Formula; Space group; Case; Method; Remark; Result
gas-phase dissociative electron attachment e⁻ + Ni(CO)(PMe3) → Ni(PMe3)⁻ (as loosely held pieces) + CO; -; -; r2SCAN-D4//ωB97X-D3(BJ); "not checked against measurements; the double hybrid and the other functionals disagree"; thermodynamic threshold (T = 0 K) 2.87 eV
surface reaction CH3C* + O* ⟶ CH2C* + OH* on the Cu(111) slab; -; -; RPBE//rev-vdW-DF2; -; activation energy relative to the separately adsorbed reactants 0.93 eV
substitutional Cl on the O site in amorphous Ga-Zn-O (Ga:Zn = 1:5); -; charge +1, as a chloride ion, with Cl bonded to Zn at 2.16 Å, Zn at 2.70 Å, Zn at 2.71 Å, Zn at 2.77 Å; DFT-r2SCAN; a learned potential made the glass; "highest harmonic vibrational frequency of the defect atoms (host fixed) 299 cm-1; net charge on that Cl (Bader partitioning) -0.60 e"
clean amorphous InGaZnO4 surface; -; Cl atom (bonded to Ta, and to Ga of the surface) of intact adsorbed TaCl5, coverage 0.86 per nm²; HSE06 ΔSCF on r2SCAN+rVV10 geometries; "not checked against measurements; one small patch, and a learned potential made the glass; partly dissociated, with a bond stretched by over 18%; a bond of the surface opens"; Cl 2p3/2 core-level shift relative to Cl bonded to Ta in gas-phase TaCl5 (heavy-atom neighbor at 2.32 Å) -0.06 eV
α-quartz germanium(IV) oxide; P3121, no. 152; As on the O site; DFT-HSE06; "the host's gap may be too narrow; not checked against measurements"; "E(+3/+1) - E_VBM 2.37 eV; E_CBM - E(+3/+1) 3.49 eV; E(+1/0) - E_VBM 3.12 eV; E_CBM - E(+1/0) 2.74 eV; E(0/-1) - E_VBM 4.56 eV; E_CBM - E(0/-1) 1.29 eV"
Si32C16O48H32 supercell representing OSG (SiCOH) with one CH2 bridge per three oxygen bridges; -; one triplet O2 molecule, at one cell's bottleneck, in a ring of 7 Si, 1 C and 6 O atoms, centred 2.02 Å from the nearest atom of the undisturbed glass, closest contact O to H 2.19 Å; transition-state theory on r2SCAN+rVV10; "not checked against measurements; the glass is a bond-switching model; the search can miss sites where the gas takes an electron or reacts; uncertain by an order of magnitude or more; a real film may be far more permeable"; "log₁₀ gas permeability in mol·m/(m²·s·Pa), that cell, dilute limit, 25 °C -29.5; log₁₀ gas permeability in mol·m/(m²·s·Pa), that cell, dilute limit, 200 °C -24.3; log₁₀ gas permeability in mol·m/(m²·s·Pa), that cell, dilute limit, 400 °C -21.6"
gas-phase reaction [Ga(NEt2)]2 → 2 Ga(NEt2); -; -; r2SCAN-D4//PBE0-D3(BJ); not checked against measurements; dissociation enthalpy ΔH at 298 K 78.1 kJ mol⁻¹
2-dimethylaminoethanol adsorbed on hydroxylated α-Al2O3(0001), with 15.3 bridging OH per nm²; -; coverage 0.73 per nm², intact; r2SCAN+rVV10; -; "E_def(surface) 0.09 eV; deformation energy of the adsorbate 0.15 eV; interaction energy between the deformed adsorbate and the deformed surface -1.28 eV; nonlocal dispersion component of E_ads -0.37 eV"
Au on Se's site in free-standing monolayer 2H-WSe2; -; -; DFT-HSE06; such sites, shapes and spins missed their lab check; "net spin magnetic moment (q = +1) 0.0 Bohr magnetons; d_NN(Au–W), q = +1 2.74 angstrom; Bader partial charge on the Au atom, cell charge +1 -0.25 e; net spin magnetic moment (q = 0) 1 Bohr magnetons; d_NN(Au–W), q = 0 2.71 angstrom; Bader partial charge on the Au atom, cell charge 0 -0.30 e"
CuAu-I ordered InGaAs2; P-4m2, no. 115; As-on-In antisite, net spin 0 μB at charge +2 and 1 μB at charge +1; DFT-HSE06; -; "total mass-weighted distortion ΔQ (+2/+1) 2.16 amu^½ Å; largest atomic displacement between the +2 and +1 charge states 0.10 angstrom"
gaseous SbH(SiMe3); -; name: hydrido(trimethylsilyl)antimony; ωB97M-V//ωB97X-D3(BJ); not checked against measurements; EA (adiabatic) 1.54 eV
pseudomorphically strained Nb thin film on an adsorbate-free MgO(100) substrate; -; 2 monolayers; r2SCAN+rVV10; -; "electron work function 4.28 eV; minimum first-layer–substrate O distance 2.39 angstrom; Bader charge per atom in the first layer 0.04 e; abs(m_s) per atom in the topmost layer, Hirshfeld partitioning 0.00 Bohr magnetons; d-band center of the top layer relative to the Fermi level 0.69 eV"
gas-phase negative ion formation via e⁻ + POCl → PCl⁻ + O; -; -; ωB97M-V//ωB97X-D3(BJ); not checked against measurements; thermodynamic threshold (T = 0 K) 5.44 eV
gaseous Pt(CO)4; -; name: tetracarbonylplatinum; binary-encounter-Bethe (BEB) theory on Hartree-Fock orbitals with an ωB97M-V threshold; "not checked against measurements; Hartree-Fock's electronic state may differ from DFT's"; "rate coefficient for ionization by electron impact (Maxwell–Boltzmann distribution, k_BT_e = 2 eV) 4.7e-16 m³/s; rate coefficient for ionization by electron impact (Maxwell–Boltzmann distribution, k_BT_e = 3 eV) 3.1e-15 m³/s; rate coefficient for ionization by electron impact (Maxwell–Boltzmann distribution, k_BT_e = 5 eV) 1.8e-14 m³/s; rate coefficient for ionization by electron impact (Maxwell–Boltzmann distribution, k_BT_e = 10 eV) 9.4e-14 m³/s"
N-(trimethylsilyl)dimethylamine on clean Al(111); -; coverage 0.91 per nm², intact; r2SCAN+rVV10; this method missed its lab check; adsorption energy (negative if bound) -0.62 eV
4H-carborundum; -; C self-interstitial adjacent to vanadium on the Si site, 4H polytype, charge -1, C3v symmetry, local vibrational mode: the only one, an asymmetric C-C-V stretch; DFT-r2SCAN; -; "KE(defect C)/KE(mode) 0.71; fraction of the mode's kinetic energy on one C atom 1.38 Å from the defect C atom 0.26; fractional contribution to the mode kinetic energy from a V neighbour 1.62 Å away from the C of the defect 0.03; polar angle θ of the displacement relative to c (defect C) 0 °"
Cd–Cs pair (neutral atoms, isolated); -; lowest electronic state found, relative to the separate atoms; scalar-relativistic ωB97M-V; not checked against measurements; "interatomic potential at 0.8 Å 744.7 eV; interatomic potential at 0.9 Å 473.8 eV; interatomic potential at 1 Å 301.1 eV; interatomic potential at 1.1 Å 193.8 eV; interatomic potential at 1.2 Å 127.5 eV; interatomic potential at 1.3 Å 85.94 eV"
CH3CH(CH3)NCHCNC(CH2)CH2 adsorbed on the Ni(111) surface; -; -; rev-vdW-DF2; -; "net adsorbate charge (Bader partitioning of the electron density) -0.94 e; ΔΦ_ads at an area of 1.32 nm² per adsorbate -0.89 eV; maximum harmonic vibrational wavenumber of the adsorbate 3081 cm-1"
m-hafnium(IV) oxide; -; Fe on the Hf site, charge -1, spin 5/2, about C1 symmetry, nucleus: O with 2 Hf at 2.02 to 2.03 Å and 1 Fe at 2.06 Å, 2.06 Å from the atom with the most spin; DFT-HSE06; -; p contribution to the site's PAW-sphere spin magnetisation 0.100 electrons
the gas-phase addition MoOCl4 + SiH4 → MoH(SiH3O)Cl4; -; -; r2SCAN-D4 on a saddle from the learned potential OrbMol-v2; "not checked against measurements; DFT didn't confirm this saddle"; E_el(TS) − ΣE_el(isolated reactants) for the singlet path 106.7 kJ mol⁻¹
benzotriazole adsorbed on bare Rh(111); -; coverage 1.01 per nm², intact; r2SCAN+rVV10; -; "E_def(surface) 0.47 eV; deformation energy of the adsorbate 2.16 eV; interaction energy between the deformed adsorbate and the deformed surface -5.69 eV; nonlocal dispersion component of E_ads -0.97 eV"
Mg–Ta pair (neutral atoms, isolated); -; lowest electronic state found; scalar-relativistic r2SCAN; -; "HOMO eigenvalue at an interatomic distance of 0.6 Å -4.17 eV; HOMO eigenvalue at an interatomic distance of 0.7 Å -3.85 eV; HOMO eigenvalue at an interatomic distance of 0.8 Å -3.52 eV; HOMO eigenvalue at an interatomic distance of 0.9 Å -3.22 eV; HOMO eigenvalue at an interatomic distance of 1 Å -3.51 eV; HOMO eigenvalue at an interatomic distance of 1.1 Å -3.59 eV"
amorphous SiO2 with 4.1 OH/nm²; -; "Mo(CO)6 adsorbed on a full inhibitor layer of trimethoxy(phenyl)silane (bound by SiPh(OMe)3 + H* → SiC8H11O2* + CH4O; 2.1 per nm²), 1.45 nm² cell"; rev-vdW-DF2//r2SCAN+rVV10; "not checked against measurements; one patch of a glass that a learned potential made; the slab has a lower form"; molecular adsorption energy (negative if bound) -0.53 eV
the reaction Ir(C2H4)2(acac)(g) + 16 H2O(g) → Ir(s) + 9 CO2(g) + 47/2 H2(g); -; acac: acetylacetonate; ωB97M-V with measured sublimation enthalpies; this method missed its lab check; change in enthalpy on reaction, ΔH, at 298 K 6.45 eV
NbAl3; I4/mmm; (101) surface, outer planes as cut: Al/Nb/Al/Al at depths of 0.0/0.9/1.8/2.6 Å, axes: 3.8 × 3.8 × 8.6 Å; RPBE//rev-vdW-DF2; not checked against measurements; work function Φ 4.23 eV
the gas-phase dissociative ionization e⁻ + BCl2(OH2) → BCl2 + H2O⁺ + 2 e⁻; -; -; r2SCAN-D4//ωB97X-D3(BJ); not checked against measurements; thermodynamic threshold (T = 0 K) 12.71 eV
reaction Mo(C6H6)2* + O* → Mo(C6H6)* + cyclo[CH(O)CHCHCHCHCH]* on Mo(321); -; -; RPBE//rev-vdW-DF2; this method puts whole depositions too far uphill; ΔE_rxn (species adsorbed separately) 0.33 eV
gas-phase reaction Zn(hmds)2 → Zn(hmds) + hmds; -; hmds: bis(trimethylsilyl)amido; ωB97M-V//PBE0-D3(BJ); not checked against measurements; "bond dissociation enthalpy, ΔH_298 405.1 kJ mol⁻¹; reaction Gibbs free energy at 298 K and 1 bar 340 kJ mol⁻¹; reaction Gibbs free energy at 500 K and 1 bar 293 kJ mol⁻¹; reaction Gibbs free energy at 700 K and 1 bar 246 kJ mol⁻¹"
beta-trisilicon tetranitride; -; C–B defect pair (C_N–B_Si), charge -1, spin 1/2, on the N site with 3 Si at a mean 1.73 Å, about Cs symmetry, nucleus: N with 3 Si at 1.73 to 1.75 Å, 2.95 Å from the atom with the most spin, mean of 2 alike; r2SCAN on HSE06 geometries; -; "quadrupolar coupling constant C_Q for nitrogen-14 -2.25 MHz; spin-up minus spin-down electron count in the atom's Voronoi cell 0.012 electrons"
Si(100)-(2×1):H (one H on each dimer atom) with 3.4 H per nm² replaced by Br; -; removal of one surface atom as SiBr(g), 1.18 nm² cell; HSE06//r2SCAN+rVV10; "not checked against measurements; an upper bound"; ΔE_removal at the most favorable site found, with any ligands drawn from the surface 6.17 eV
4H-type PrAlO3; -; stress-free, space group P31c; r2SCAN+rVV10; "not checked against measurements; the 4H hexagonal cell's phonons weren't tested"; "smallest lattice constant 5.352 angstrom; length of the second-longest cell vector 5.352 angstrom; longest cell parameter 8.816 angstrom; cell volume per formula unit 54.67 Å^3; maximum atomic displacement from ideal positions 0.25 angstrom"
Nb4B3C2; Cmcm, no. 63; r2SCAN structure, axes c < a < b; LAK; -; "Sharvin conductance per unit area through the (001) plane 0.435 ×10¹⁵ S/m²; Sharvin conductance per unit area through the (100) plane 0.427 ×10¹⁵ S/m²; Sharvin conductance per unit area through the (010) plane 0.171 ×10¹⁵ S/m²; Sharvin conductance per unit area through the (110) plane 0.426 ×10¹⁵ S/m²; Sharvin conductance per unit area through the (101) plane 0.417 ×10¹⁵ S/m²; Sharvin conductance per unit area through the (011) plane 0.433 ×10¹⁵ S/m²"